DFT results

Q: What does SevenNet-l3i5+D3(BJ) (machine-learned potential) give for Cl$_{6}$CsIrNi [#149]?
A: The lowest zone-center optical phonon frequency (negative if imaginary) is 39.21 cm⁻¹.

Task: estimate the rVV10 result for C$_{5}$H$_{5}$BrClN [#29] (P = 1.5 GPa).
Answer: lowest zone-center optical phonon frequency (negative if imaginary) 14.16 cm⁻¹

Task: estimate the PET-OMat-S (machine-learned potential) result for Nb$_{2}$Si$_{3}$Zr$_{2}$ [#12].
Answer: lowest zone-center optical phonon frequency (negative if imaginary) 128.9 cm⁻¹

Q: What does rigid-ion Morse (force field) give for SrGd2NiO5 [Immm]?
A: The lowest zone-center optical phonon frequency (negative if imaginary) is -34.56 cm⁻¹.

Task: estimate the PET-OMat-S (machine-learned potential) result for Ga2NSb [P3m1] (at 15 GPa).
Answer: lowest zone-center optical phonon frequency (negative if imaginary) 11.39 cm⁻¹

Task: estimate the SevenNet-0 (machine-learned potential) result for Li$_{3}$SSbSe$_{3}$ [#160].
Answer: lowest zone-center optical phonon frequency (negative if imaginary) 59.21 cm⁻¹

Q: What does DFT (LDA) give for OSeZn$_{2}$ [#115]?
A: The lowest zone-center optical phonon frequency (negative if imaginary) is 36.63 cm⁻¹.

Q: What does MACE-MPA-0 (machine-learned potential) give for Cu$_{5}$S$_{4}$Te [#82]?
A: The lowest zone-center optical phonon frequency (negative if imaginary) is 66.56 cm⁻¹.

Q: What does PET-OMAD-S (machine-learned potential) give for CuGePS [#160]?
A: The lowest zone-center optical phonon frequency (negative if imaginary) is 65.74 cm⁻¹.

Q: What does PET-OMat-S (machine-learned potential) give for LuInCu2Te4 [P2/m]?
A: The lowest zone-center optical phonon frequency (negative if imaginary) is 33.77 cm⁻¹.

Task: estimate the DFT-PBEsol result for FeRh$_{4}$Sn$_{2}$Zn [#123] (remark: not the ground state).
Answer: lowest zone-center optical phonon frequency (negative if imaginary) 106.8 cm⁻¹

Task: estimate the MACE-MPA-0 (machine-learned potential) result for WRhCoCu [F-43m].
Answer: lowest zone-center optical phonon frequency (negative if imaginary) 135.9 cm⁻¹